Simulation summary

Formula	Symmetry	System	Functional	Result	expt.
GaTaO4	Cmmm	+3% uniaxial strain along [100]	DD-r²SCANH	theoretical direct band gap 3.984 eV	-
Ra₂ZrSnO₆	Fm-3m	+2% biaxial strain in the (001) plane, other dimensions held	LC-ωPBE	theoretical direct band gap 10.71 eV	-
Hf3SnO8	I-42m	+3.6% biaxial strain in the (001) plane	DFT-PBEsol	theoretical direct band gap 3.091 eV	-
LiSO3F	C2/m	-1.5% biaxial strain in the (001) plane	DD-RSH-CAM	theoretical direct band gap 12.07 eV	-
RbAgO2	Pmmm	on the lattice of KAgO2	hybrid DFT (HSE06)	theoretical direct band gap 3.004 eV	-
ordered Hf₀.₅Zr₀.₅S₂	P2/m	-1% uniaxial strain along [010]	HSE06+D3	theoretical direct band gap 1.777 eV; strain energy 1.058 meV atom⁻¹; longitudinal stress in uniaxial tension (+) or compression (−) -1.383 GPa	-
chalcostibite copper antimony disulphide	-	+1% uniaxial strain along [001], other dimensions held	r²SCAN+rVV10	theoretical direct band gap 1.036 eV	unstrained CuSbS2 (Pnma): smallest direct gap = 1.6 eV (300 K, optical absorption)
MgCdS2	P3m1	-3% uniaxial strain along [1-100]	DFT (r2SCAN)	theoretical direct band gap 2.395 eV	-
Sc₂AlN₃	P-3m1	-1% biaxial strain in the (0001) plane	GW (G₀W₀@HSE06)	theoretical direct band gap 3.271 eV	-
Cu2InAlSSe3	P1	-	PBEsol+D3(BJ)	theoretical direct band gap 0.378 eV	-
SrScAgS₃	Cmcm	-	hybrid DFT (HSE06)	theoretical direct band gap 2.499 eV; harmonic mean of the directional hole effective masses 0.585 m_e; Voigt–Reuss–Hill shear modulus 25.62 GPa; aggregate Young's modulus Y (VRH) 67.08 GPa; ν (Hill average) 0.309; polycrystalline longitudinal sound velocity 4.623 km/s	-
InAl₂P₃	I-4m2	at 8 GPa	mTASK	theoretical direct band gap 2.740 eV	-
ordered Sc₀.₈Ga₀.₂N	R-3m	-	hybrid DFT (HSE06)	theoretical direct band gap 2.467 eV; harmonic mean of the directional hole effective masses 0.639 m_e; Voigt–Reuss–Hill shear modulus 139.6 GPa; aggregate Young's modulus Y (VRH) 346.0 GPa; stiffness matrix element C11 444.0 GPa; stiffness matrix element C12 128.3 GPa	-
indium orthovanadate	Pnc2	-	DD-PBE0	theoretical direct band gap 3.981 eV	-
InAl2P2As	I-4m2	-4.5% biaxial strain in the (110) plane	hybrid DFT (HSE06)	theoretical direct band gap 2.148 eV; strain energy 37.35 meV atom⁻¹; average of the two in-plane principal stresses (tension taken as positive) -6.078 GPa	-
rhombohedral molybdenum(IV) sulfide	-	-	GW (G₀W₀@HSE06)	theoretical direct band gap 2.394 eV	-